{"compound": "W2Mo2S3Se5", "space_group": "P3m1, trigonal", "system": "Cr incorporated on the Mo sublattice (Cr_Mo) (site 1 of 2), 1 in 6", "method": "MACE-MPA-0+D3(BJ) (machine-learned potential)", "substitutional energy [eV]": 1.15}
{"compound": "CoCuAl2", "space_group": "P4/mmm, tetragonal", "system": "Cd incorporated on the Al sublattice (Cd_Al), 1 in 16", "method": "PET-OMat-S (machine-learned potential)", "substitutional energy [eV]": 1.55}